Σ27(115) grain boundary in Cu, second form, with C in hole 1 and C for its roomy atom, in a 2-fold cell by PET-MAD (a learned potential) -> average segregation energy per defect -0.748 eV, γ_GB 0.0775 J m-2, excess free volume 0.859 Å
Σ3(111) GB in Cu with one vacancy at the large-volume site and one at the small-volume site, in a 3× supercell by r2SCAN (our DFT code, relaxing) -> average segregation energy per defect -0.0226 eV, excess free volume 0.996 Å, specific GB resistivity γ 0.368 fΩ m²
Si(110)/SiO₂ interface (model A, +4.0% strain) with C hopping along the O–Si⁴⁺–O segment around site 8 (Si–O–Si bond angles: 129°, 153°) by PET-MAD (a learned potential) -> hop reaction energy (E_FS − E_IS) -0.545 eV, energy barrier for the hop 1.79 eV
insertion GaH + H₃CH₂Si–SH → H₃CH₂Si–GaH–SH by CCSD(T) (Psi4, basis: jun-cc-pV(T+d)Z) -> complex binding energy 22.56 kJ mol⁻¹, E(TS) − E(separated reactants) for insertion 64.78 kJ mol⁻¹, reaction energy ΔE -109.71 kJ mol⁻¹
lithium diffusing through the Si⁰-Si³⁺-O linkage in model H of the SiO₂/Si(110) interface (entry 52, with Si-Si distance 2.31 Å and Si-O-Si bond angle 146°) by HSE06 (CP2K, on a learned potential's structure) -> hop reaction energy (E_FS − E_IS) -0.478 eV, energy barrier for the hop 0.0708 eV
a Σ17(410) grain boundary in Mo with C in hole 1 by LDA (CP2K, unrelaxed, basis: double-ζ polarised) -> specific GB resistivity γ 0.7708 fΩ m²
a Σ5(310) grain boundary in Cu with S in hole 1 and O for its roomy atom by r2SCAN (our DFT code, relaxing) -> average segregation energy per defect -1.02 eV, γ_GB -0.663 J m-2, excess free volume 1.52 Å
Al for Si in plane 4 (site 1, with 4 Si as neighbours) at a contact of amorphous Mo0.33Si0.67 on Si, sample 3 by a tunnelling model on r2SCAN (VASP, relaxed) -> log₁₀ of the contact resistance-area product in Ω·cm² -9.39
oxygen on the (0001) face of technetium by r2SCAN (our DFT code) -> O adsorption energy at 1/4 ML coverage -3.75 eV, differential adsorption energy of oxygen on going from 1/4 to 1/2 monolayer -3.59 eV, adsorption-induced work-function shift ΔΦ at θ = 1/4 ML 0.20 eV, frequency of the oxygen vibration normal to the surface at 1/4 ML coverage 524 cm^-1
oxygen on W(110), after 30 L of O2 at 200 K by PET-MAD (a learned potential) -> differential E_ads(O) at final coverage -4.33 eV, ⟨E_ads(O)⟩ -4.73 eV
Si(110)/SiO₂ interfacial F hop (path Si⁰-Si³⁺-O, model D, entry #13, r(Si-Si) = 2.41 Å, θ(Si-O-Si) = 127°) by PET-MAD (a learned potential) -> formation energy referenced to the atom in crystalline Si -1.47 eV, energy barrier for the hop 2.52 eV
Σ27(115) rhodium grain boundary with boron occupying interstice 1 by r2SCAN meta-GGA -> average segregation energy per defect -1.17 eV, γ_GB 0.411 J m-2, excess free volume 0.503 Å
boron impurity occupying silicon site 8 in plane 4, surrounded by 4 Si, at an amorphous Ti₀.₅₀Si₀.₅₀ contact on silicon (wide sample 7) by PET-MAD (a learned potential, unrelaxed) -> bulk-to-site segregation energy 0.037 eV
N migration along the Si⁰-Si²⁺-O path at the Si(001)/SiO₂ interface under +0.4% strain (model B, entry 30, Si-Si bond length 2.37 Å, Si-O-Si bond angle 143°) by HSE06 (VASP, on a learned potential's structure) -> hop reaction energy (E_FS − E_IS) 3.90 eV, energy barrier for the hop 4.96 eV
(10-14) grain boundary in Ru with interstitial S at site 2 and substitutional S at the loose site by PET-MAD (a learned potential) -> average segregation energy per defect -0.874 eV, γ_GB 0.537 J m-2, excess free volume 0.975 Å
boron replacing silicon at site 7, surrounded by 4 Ti, 2 Ge and 2 Si, in an amorphous Ti₀.₃₃(Si,Ge)0.67 film contacting Si₀.₅Ge₀.₅ (sample 4) by a tunnelling model on HSE06 (our DFT code, unrelaxed) -> log₁₀ of the contact resistance-area product in Ω·cm² -8.58
Mo Σ5(100) twist GB containing a vacancy at the compressed site by LDA (CP2K, on a learned potential's structure) -> specific GB resistivity γ 1.291 fΩ m²
Ga for Si in plane 2 (site 2, with 2 Ge and 2 Si as neighbours) at a contact of amorphous Ti0.50(Si,Ge)0.50 on Si0.5Ge0.5, sample 3 by PET-MAD (a learned potential, unrelaxed) -> bulk-to-site segregation energy -0.0386 eV
a-Ti₀.₅₀Si₀.₅₀/Si (contact sample 10, dopant: Sb_Si, plane 2, site 2, NN: 4 Si) by r2SCAN (VASP, relaxed, force limit: 0.01, spin orbit: False) -> bulk-to-site segregation energy -0.626 eV, change in n-type Schottky barrier height -0.244 eV, dopant-induced volume change ΔV 7.74 Å³
S substituting for Si in the film (site 1, 4 Ti and 3 Si neighbors) of the amorphous Ti₀.₅₀Si₀.₅₀/Si contact (wide sample 8) by r2SCAN (VASP, unrelaxed) -> bulk-to-site segregation energy -1.41 eV, change in n-type Schottky barrier height -0.0759 eV
oxygen hop in the -1 charge state across the O-Si⁴⁺-O unit at site 40 of amorphous SiO₂ sample E (123° and 119° Si-O-Si bridges) by PET-MAD (a learned potential) -> energy of formation relative to the atom in the silicon crystal and an identically charged host 3.97 eV, hop reaction energy (E_FS − E_IS) 1.09 eV
arsenic transfer across the O–Si(IV)–O unit at the Si(111)/SiO₂ boundary (model A, site 8, 131° and 117° Si–O–Si linkages) by r2SCAN (VASP, on a learned potential's structure) -> formation energy referenced to the atom in crystalline Si 3.77 eV, hop reaction energy (E_FS − E_IS) -0.588 eV
Σ13(134) grain boundary in Cu with S in hole 1 and C in hole 2 and O for its roomy atom by r2SCAN (our DFT code, relaxing) -> average segregation energy per defect -0.937 eV, γ_GB -0.436 J m-2, excess free volume 1.28 Å
Ru grain boundary on (10-12) with interstitial hole 3 occupied by C by r2SCAN meta-GGA -> average segregation energy per defect -0.158 eV, excess free volume 0.526 Å
P hopping along Si³⁺-S(for O)-Si⁴⁺ at a Si(001)/SiO2 interface, model B (across 10: Si-O-Si 138°) with charge +1 by PET-MAD (a learned potential) -> hop reaction energy (E_FS − E_IS) 0.247 eV, energy barrier for the hop 0.247 eV
arsenic substituted for silicon at site 1 (next to 2 Ge and 2 Si) in atomic plane 4 of wide sample 1 of an amorphous Ti₀.₅₀(Si,Ge)0.50 contact on Si₀.₅Ge₀.₅ by a tunnelling model on r2SCAN (VASP, relaxed) -> log₁₀ of the contact resistance-area product in Ω·cm² -9.25
W Σ3(112) grain boundary with Si substituted at the loose site by PET-MAD (a learned potential, grain ang: 16, relaxed ang: 12) -> average segregation energy per defect -0.672 eV, excess free volume 1.10 Å
sample 13 of Si₀.₅Ge₀.₅ contacted by amorphous Ti₀.₅₀(Si,Ge)0.50 with the Si atom at site 2 of plane 3 (adjacent to 1 Ge and 3 Si) replaced by Se by a tunnelling model on HSE06+SOC -> log₁₀ of the contact resistance-area product in Ω·cm² -9.38
a-Ti₀.₃₃Si₀.₆₇/Si (contact sample 3, dopant: Al_Si, plane 2, site 1, NN: 4 Si) by a tunnelling model on r2SCAN (VASP, relaxed) -> log₁₀ of the contact resistance-area product in Ω·cm² -9.20
sample 9 of Si₀.₅Ge₀.₅ contacted by amorphous Ti₀.₅₀(Si,Ge)0.50 with the Si atom at site 1 of plane 3 (adjacent to 2 Ge and 2 Si) replaced by P by a tunnelling model on r2SCAN (VASP, relaxed) -> log₁₀ of the contact resistance-area product in Ω·cm² -9.43
Ir Σ11(113) GB with P segregated to interstitial site 1 in a 2× supercell by PET-MAD (a learned potential) -> average segregation energy per defect -0.266 eV, γ_GB 0.278 J m-2, excess free volume 0.672 Å
S hopping along Si¹⁺-O-Si⁴⁺ at a Si(110)/SiO2 interface, model C (across 10: Si-O-Si 135°) by HSE06 hybrid DFT -> formation energy referenced to the atom in crystalline Si 0.904 eV, hop reaction energy (E_FS − E_IS) 0.269 eV, energy barrier for the hop 0.873 eV